Computed values

rev-vdW-DF2 run on CH4 adsorbed on Al-terminated γ-TiAl(110) precovered with 4.4 Al(CH3) per nm², 1.37 nm² cell finished: C–H bond length in the adsorbate = 1.10 angstrom